First-principles data

[r²SCAN with HSE06 band edges] Pd/CdS(000-1) (remark: this method failed a lab check: a barrier's change between two contacts on one III–V crystal; this method failed a lab check: a barrier's change between two nitrides or other such compounds on Si or Ge): electron Schottky barrier = 0.35 eV, hole Schottky barrier = 1.81 eV; vs experiment: Pd on CdS: Schottky barrier for electrons 0.61 eV (300 K, n-type, chemically prepared surface, current-voltage)
[r²SCAN with hybrid band edges] a-Dy₀.₆Hf₀.₄O₁.₇ gate dielectric on GaN (remark: a learned potential made the glass; this method failed a lab check: barrier for electrons; 4f levels left out): ΔE_c (insulator minus the semiconductor) = 1.651 eV
[r²SCAN] interface between Be₃W and a-HfO₂ (remark: a learned potential made the glass): work function of the separated electrode = 4.096 eV, work of separation W_sep without relaxation = 3.426 J/m^2
[r²SCAN] MoNi₃/H-terminated diamond(111): energy per unit interface area = 1.25 J/m^2
[r²SCAN] a-La₀.₆Ta₀.₄O₁.₃₈N₀.₃₅ gate dielectric on GaN (remark: a learned potential made the glass): gate insulator density ρ_ins = 6.923 g cm⁻³, optical dielectric constant of the insulator = 4.540
[r²SCAN+rVV10] film of Cu(111) on KMgF₃(110): metal–substrate distance = 2.13 Å
[r²SCAN+rVV10 with HSE06 band edges] Cc Cu2SnS3(010) on P21/c LaTaO4(001): valence band step from the substrate to the film = 3.22 eV, conduction band step from the substrate to the film = -1.18 eV
[r²SCAN+rVV10 with HSE06 band edges] cubic Ge(110)/cubic ZnSe(110): valence band step from the substrate to the film = 1.55 eV; vs experiment: the interface of Ge with ZnSe: valence band offset 1.4 eV (Ge's edge is the higher, average of several measurements, amorphous and crystalline Ge, photoemission)
[r²SCAN+rVV10 with HSE06 band edges] tetragonal InGaSb₂(112) [zincblende (110)]/tetragonal ZrSiO₄(110): valence band step from the substrate to the film = 4.80 eV, conduction band step from the substrate to the film = -1.58 eV
[r²SCAN] Co₂Si/3C-SiC(110): energy per unit interface area = 2.40 J/m^2
[r²SCAN+rVV10] Cmcm TiSi2(021) on P21/m HfTe3(001): work per unit area to separate the interface into two free surfaces = 0.57 J/m^2, minimum distance across the interface d_min = 2.62 Å, Φ(film) − Φ(substrate) = -0.10 eV
[r²SCAN+rVV10 with HSE06 band edges] Pnnm CrB4(101) on P63mc InN(10-10) (remark: this method failed a lab check: a barrier's change between two metals on one substrate): electron Schottky barrier = -0.75 eV, hole Schottky barrier = 1.44 eV